Simulation summary

At the r2SCAN+rVV10 level, the band of the Al-N stretch of NH bonded to Al and Hf (mixed with the motion of the slab's own bonds; one mode per cell) at the reacting site after the step N-H* + Hf(NMe2)4 → N-Hf(NMe2)3* + HNMe2 on NH₂/H-terminated AlN(101̄0) (one NH₂ on each surface Al, one H on each surface N) (supercell cross-section 0.9 nm²) (remark: noisy force constants; the product may have lower forms) shows a bond-projected interatomic force constant in Cartesian coordinates of 15.7 eV/Å² and a contribution of the assigned motion to the band of 42 %.
At the rev-vdW-DF2//r2SCAN+rVV10 level, the reaction Mo(C6H6)2 → C12H11Mo* + H* (by C-H scission) on amorphous WO3 with 4.1 OH per nm² (a model of tungsten's native oxide) (1.46 nm² cell) (remark: r2SCAN+rVV10 missed its lab check on barriers; a higher saddle may lie on the way; a lower path may exist; a structure isn't fully relaxed; one patch of a glass that a learned potential made; the path was followed in a higher electronic state) shows an energy of the transition state with respect to the separated reactants of 0.35 eV.
At the rev-vdW-DF2 level, C2H5 adsorbed on Si-terminated PtSi(011) (axes b < a < c) shows a Bader net charge Q_ads of -0.60 e, a Δφ on adsorption at 1.58 nm² per adsorbate of -0.22 eV and a highest adsorbate normal-mode frequency (harmonic approximation) of 3001 cm⁻¹.
At the r²SCAN level, an In atom (bonded to 6 O; to 5 O without the defect; 2.94 Å from the defect) at interstitial H (charge -1; as a hydroxyl; nearest metals In at 2.6 Å, Ga at 2.7 Å, In at 2.8 Å, In at 2.9 Å and In at 2.9 Å) in amorphous In-Ga-Zn oxide (In:Ga:Zn = 2:2:1) (remark: not checked against measurements; a learned potential made the glass; the structure isn't a minimum in HSE06; metals trap two of the electrons, and in HSE06 such forms are almost never as stable as charge +1; includes a lasting rearrangement of the glass; without the cell's charged background, about 0.2 eV higher per unit of positive charge; with the core hole its sign may differ) shows a ΔE_B(In 1s, initial state) with respect to the pristine-film In average of 0.03 eV and an In 1s BE shift (initial state only, same atom, defective minus pristine) of 0.06 eV.
At the HISS level, fluorine substituting for oxygen in amorphous indium gallium zinc oxide (In:Ga:Zn = 1:1:2) (O site coordinated by one Ga (1.92 Å), two Zn (1.94, 2.03 Å) and one In (2.20 Å) in the pristine host) (remark: a learned potential made the glass; not checked against measurements; one site in one model; the ion has left its site, so it's more like an interstitial near a neutral vacancy; includes a lasting rearrangement of the glass) shows a (+/-) thermodynamic transition level below the conduction band edge of -0.53 eV.
At the RPBE on rescaled r2SCAN geometries level, a freestanding (101̄0) thin film (t = 0.51 nm) of WC (tungsten carbide) (P6̄m2, hexagonal) (thickness: 4 atomic layers, surfaces: nonequivalent, top termination: C, temperature: 300 K, current direction: [12̄10]) (remark: not checked against measurements; functionals differ widely on its moments) shows a Sharvin conductance per width G_Sh/W at a Fermi-level offset of -0.2 eV of 11.2 G₀/nm, a Sharvin conductance per width G_Sh/W at a Fermi-level offset of -0.1 eV of 10.6 G₀/nm, a Sharvin conductance per width G_Sh/W at a Fermi-level offset of +0.1 eV of 8.88 G₀/nm and a Sharvin conductance per width G_Sh/W at a Fermi-level offset of +0.2 eV of 8.44 G₀/nm.
According to r2SCAN with HSE06 band edges, a Si dopant on a Zn site in Zn₂SnO₄ (zinc orthostannate) (P4₁22, tetragonal) (substituting at Wyckoff site 4c with 4 O around it at a mean 1.99 Å, best-case growth environment for doping, Si at -3.68 eV and Zn at -0.48 eV versus their elemental reservoirs) (remark: not checked against measurements) has a formation energy in the +2 charge state with the Fermi level at the valence band maximum of -4.29 eV and a defect formation energy E^f for a mid-gap Fermi level of -1.01 eV.
According to r²SCAN, an In atom (neighbours O at 2.10, 2.12, 2.16, 2.19, 2.20 and 2.23 Å; nearest metal Ga at 2.92 Å; 4.33 Å from the defect) at an O vacancy (charge +1; the missing O was bonded to 1 In and 2 Ga; nearest metals In at 1.7 Å, Ga at 2.0 Å, Ga at 2.0 Å, Ga at 3.6 Å and Ga at 3.8 Å) in amorphous InGaZnO_x (In/Ga/Zn molar ratio 1/2/1) (remark: a learned potential made the glass; this form is never the stable one in HSE06) has a spin-up minus spin-down s-electron count in the atomic PAW sphere of 0.002 electrons, a p-projected spin density integrated over the atomic PAW sphere of -0.001 electrons and an atomic d spin population ρ_d within the PAW radius of 0.001 electrons.
According to r2SCAN+rVV10, Al/Al(100), single adatom at a close-packed step (remark: this method missed its lab check on barriers) has a terrace hopping barrier, upper terrace of 0.632 eV, an E_a for hopping along the step foot of 0.316 eV, a step-down diffusion barrier via the hopping mechanism, relative to the upper-edge site of 0.846 eV, an Ehrlich–Schwoebel barrier for hopping (step-descent saddle energy minus terrace saddle energy) of 0.203 eV, an interlayer diffusion barrier by the exchange (push-out) mechanism, from the upper step edge of 0.447 eV and an additional step-edge barrier for exchange descent, taken as descent saddle energy minus terrace saddle energy of -0.195 eV.
At the transition-state theory on rev-vdW-DF2//r2SCAN+rVV10 level, the reaction RuCpEt(CO)2 → Ru(C5H5)Et(CO)* + CO (RuCpEt(CO)2 = dicarbonyl(cyclopentadienyl)(ethyl)ruthenium) on H/Si(100)-(2×1) at one H per dimer atom (surface cell area 1.18 nm², p = 10 Pa) (remark: this method missed its lab check on sticking probabilities; a lower path may exist; with estimated vibrations) shows a base-10 logarithm of the unimolecular rate constant from the adsorbed state in s⁻¹ at 250 °C of -7.9.
According to r2SCAN+rVV10 with spin–orbit coupling, Br substitutional at the Se site of freestanding single-layer 2H-MoSe₂ (remark: such values missed their lab check) has a (+/0) thermodynamic transition level above the valence band edge of 0.92 eV, a (+/0) thermodynamic transition level below the conduction band edge of 0.55 eV, a charge-state transition energy E(+1/0) on the absolute vacuum scale of -4.57 eV, a (0/-) thermodynamic transition level above the valence band edge of 1.64 eV, a (0/-) thermodynamic transition level below the conduction band edge of -0.17 eV and a charge-state transition energy E(0/-1) on the absolute vacuum scale of -3.84 eV.
According to r²SCAN, a Ga atom (bonded to 4 O; 1.91 Å from the defect) at an O vacancy (charge +2; the missing O was bonded to 1 In, 1 Ga and 2 Zn; nearest metals Ga at 1.9 Å, In at 2.1 Å, Zn at 2.5 Å, Zn at 2.5 Å and In at 3.7 Å) in a-InGaZnO₄ model prepared by cooling at 3 K/ps (remark: such values missed their lab check; a learned potential made the glass) has a ⁷¹Ga quadrupole coupling C_Q (eQV_zz/h) of 27.5 MHz and a quadrupole asymmetry parameter η of 0.46.
At the PBE0-D3(BJ)//ωB97X-D3(BJ) level, dissociative electron attachment to gas-phase MgBr(OH) yielding Mg(OH)⁻ + Br (remark: not checked against measurements) shows a thermochemical threshold E_th(0 K) of 2.97 eV.
At the B2GP-PLYP-D3(BJ)//ωB97X-D3(BJ) level, ion-pair production in the gas phase (e + Fe(CO)(NO) → CO⁺ + Fe(NO)⁻ + e) (remark: not checked against measurements) shows a thermochemical threshold E_th(0 K) of 13.90 eV.
At the r²SCAN level, an In atom (bonded to 5 O at 2.06 to 2.38 Å) in amorphous InGaZnO_x (In/Ga/Zn molar ratio 5/1/6) (quenched, defect-free, sample ID 2) (remark: such values missed their lab check, which had only other elements; a learned potential made the glass) shows a ¹¹⁵In NQCC (C_Q) of -307 MHz and a quadrupole asymmetry parameter η of 0.60.
According to ωB97M-V//ωB97X-D3(BJ), gaseous SH(OiPr) (name: hydrido(isopropoxo)sulfur) (remark: not checked against measurements; the ion is at best metastable) has an adiabatic IP of 8.49 eV.
According to LAK + Landauer transport, substitutional P on the Al site at the Σ5(310)[001] symmetric tilt grain boundary of CsCl-type RuAl (solute coverage of 3.55 nm⁻²) (remark: the same calculation in r2SCAN missed its lab check on pure metals' clean boundaries; may not be converged) has a change in specific resistance relative to the clean grain boundary of 0.27 fΩ m², a specific resistance of 2.84 fΩ m², a mean electron reflection probability of 78.7 % and a G/A (Landauer) of 0.2773 ×10¹⁵ S/m².
According to binary-encounter-Bethe (BEB) theory on Hartree-Fock orbitals with an ωB97M-V threshold, gaseous SiF2(OSiMe3) (name: difluoro(trimethylsiloxo)silicon) (remark: not checked against measurements) has a maximum total electron-impact ionization cross section of 16.3 Å² and an electron energy E_max at peak ionization cross section of 84 eV.
At the HSE level, the polar Pca2₁ phase of ZrO₂ with 6.25 cat.% La and compensating vacancies on 1.56% of O sites (fully relaxed, single Zr₃₀La₂O₆₃ SQS) (remark: not checked against measurements) shows an ε_∞ (mean) of 4.64.
At the r2SCAN+rVV10 level, Zn+Si co-substituted GaN in the zinc blende structure (cation site fractions: Zn 25%, Si 25%) (fully relaxed, single Ga₂₄Zn₁₂Si₁₂N₄₈ SQS) shows a mean q_B(Ga) of 1.66 e, a mean q_B(Si) of 3.14 e, a mean q_B(Zn) of 1.11 e and a mean q_B(N) of -1.89 e.
According to HSE, H interstitial in 1:4:1 (In:Ga:Zn) amorphous In-Ga-Zn oxide (sample #3 (174 atoms), Fermi level at the CBM, relative to ½H₂) (remark: a learned potential made the glass; the activation energy is too high, to judge by measurements) has a sum of the lowest formation energy and the long-range migration barrier, charge +1 of 0.94 eV.
According to r2SCAN with semicore states, a Ga atom (bonded to 4 O at 1.82 to 1.88 Å) in amorphous InGaZnO_x (In/Ga/Zn molar ratio 3/2/1) (quenched, defect-free, sample ID 1) (remark: such values missed their lab check; a learned potential made the glass) has a ⁷¹Ga quadrupole coupling C_Q (eQV_zz/h) of -20.5 MHz.
At the binary-encounter-Bethe (BEB) theory on Hartree-Fock orbitals with an ωB97M-V threshold level, gaseous Nb(SiH3)F4 (name: tetrafluoro(silyl)niobium) (remark: not checked against measurements; Hartree-Fock's electronic state may differ from DFT's) shows a total electron impact ionisation cross-section at 12 eV of 0.203 Å², a total electron impact ionisation cross-section at 15 eV of 0.740 Å², a total electron impact ionisation cross-section at 20 eV of 2.27 Å², a total electron impact ionisation cross-section at 30 eV of 5.85 Å², a total electron impact ionisation cross-section at 50 eV of 9.18 Å² and a total electron impact ionisation cross-section at 70 eV of 10.4 Å².
According to GGA-PBEsol, monoclinic (P21/c) ZrO2 with Sc on 6.25% of the cation sites and compensating vacancies on 1.56% of the O sites (clamped to the polar phase's (001) plane at +3% biaxial strain, in its own lowest orientation, one quasi-random Zr30Sc2O63 cell) (remark: not checked against measurements) has a shortest cell edge in the pseudocubic setting of 5.106 Å, an intermediate pseudocubic lattice parameter of 5.201 Å and a largest pseudocubic lattice parameter of 5.404 Å.